Simulation summary

fluorinated m-HfO₂(-111) at a coverage of 18.3 F atoms nm⁻², surface F atom (bonded to Hf; 0.5 Å below the adsorbate-free surface's top heavy atom) beside intact adsorbed WF6, adsorbed at a surface density of 0.76 × 10¹⁴ per cm²; PBEsol ΔSCF on r2SCAN+rVV10 geometries (remark: its lab check passed, but had no case like this; the surface is metastable, as it has a lower form; a bond of the surface opens); BE(F 1s) relative to E_vac of the surface prior to adsorption (single-line experimental calibration): 691.10 eV
Mo(110) with one threefold-site O atom per two top-layer Mo atoms (2×1 periodicity), F atom (bonded to C, and to Mo of the surface) of intact adsorbed CF2, adsorbed at a surface density of 0.89 × 10¹⁴ per cm²; r2SCAN ΔSCF on r2SCAN+rVV10 geometries (remark: its lab check passed, but had no case like this); binding energy of the F 1s photoemission line (zero at the Fermi level, calibrated using one measured line): 685.41 eV
clean W(110), F atom (bonded to 2 W of the surface; one of 2 alike) of reacted CF3 (split into CF (on W) and 2 × F (on W)), adsorbed at a surface density of 0.88 × 10¹⁴ per cm²; r2SCAN ΔSCF on r2SCAN+rVV10 geometries (remark: its lab check passed, but had no case like this; other products may be lower); binding energy of the F 1s photoemission line (zero at the Fermi level, calibrated using one measured line): 684.46 eV
fluorinated anatase TiO₂ (101) with 5.2 terminal F per nm² plus 5.2 bridging F per nm², surface F atom (bonded to Mo of the adsorbate; 0.4 Å above the adsorbate-free surface's top heavy atom) beside reacted MoO2Cl2 (turned into Cl2FMoO2 (with F from the slab, on F and Ti)), adsorbed at a surface density of 0.86 × 10¹⁴ per cm²; PBEsol ΔSCF on r2SCAN+rVV10 geometries (remark: its lab check passed, but had no case like this; other products may be lower); BE(F 1s) relative to E_vac of the surface prior to adsorption (single-line experimental calibration): 691.03 eV
germanium (100) surface (2×1) whose dimers each carry one hydrogen atom and one OH group, with all the groups on the same side of the row, F atom (in C5H2F6O2; bonded to C; one of 6 alike) of reacted hexafluoroacetylacetone (enol) (turned into C5H3F6O3 (with OH from the slab, on Ge)), adsorbed at a surface density of 0.78 × 10¹⁴ per cm²; r2SCAN ΔSCF on r2SCAN+rVV10 geometries (remark: its lab check passed, but had no case like this; other products may be lower); BE(F 1s) relative to E_vac of the surface prior to adsorption (single-line experimental calibration): 692.46 eV
Si(100)-(2×1), with one H on each dimer atom, F atom (in C5HCuF6O2; bonded to C; one of 6 alike) of the adsorbed product of the step Si-H* + Cu(hfac)2 → Si-Cu(hfac)* + Hhfac, coverage 0.85 per nm²; PBEsol ΔSCF on r2SCAN+rVV10 geometries (remark: its lab check passed, but had no case like this; the product may have lower forms); BE(F 1s) relative to E_vac of the surface prior to adsorption (single-line experimental calibration): 692.66 eV
clean β-Ga₂O₃(010) surface, F atom (bonded to C; F-C 1.33 Å; one of 3 alike) of intact adsorbed hexafluoroacetylacetone (enol), adsorbed at a surface density of 0.73 × 10¹⁴ per cm²; PBEsol ΔSCF on r2SCAN+rVV10 geometries (remark: its lab check passed, but had no case like this; the surface is metastable, as it has a lower form; at best metastable, as a reacted form is lower; a bond of the surface opens); BE(F 1s) relative to E_vac of the surface prior to adsorption (single-line experimental calibration): 693.72 eV
clean β-Si₃N₄(0001) surface, F atom (in F4Mo; bonded to Mo; F-Mo 1.82 Å) of reacted MoF6 (split into F3Mo (on N) and 3 × F (on Si)), adsorbed at a surface density of 0.67 × 10¹⁴ per cm²; HSE06 ΔSCF on r2SCAN+rVV10 geometries (remark: its lab check passed, but had no case like this; the surface is metastable, as it has a lower form; other products may be lower; less sure, as electrons probably drifted into a level that the hole pulls down); BE(F 1s) relative to E_vac of the surface prior to adsorption (single-line experimental calibration): 691.87 eV
bare (10-10) facet of hexagonal wurtzite ZnO, F atom (bonded to 2 Zn of the surface) of the adsorbed product of the step WF5* → WF4* + F* (earlier: WF6 dissociates at its bond to F), adsorbed at a surface density of 0.75 × 10¹⁴ per cm²; HSE06 ΔSCF on r2SCAN+rVV10 geometries (remark: its lab check passed, but had no case like this; the product may have lower forms); BE(F 1s) relative to E_vac of the surface prior to adsorption (single-line experimental calibration): 688.80 eV
hydroxylated monoclinic ZrO2(-111), with 4.5 bridging OH per nm², F atom (bonded to S, and to Zr of the surface) of intact adsorbed SF6, coverage 0.75 per nm²; HSE06 ΔSCF on r2SCAN+rVV10 geometries (remark: its lab check passed, but had no case like this; less sure, as electrons probably drifted into a level that the hole pulls down); BE(F 1s) relative to E_vac of the surface prior to adsorption (single-line experimental calibration): 693.79 eV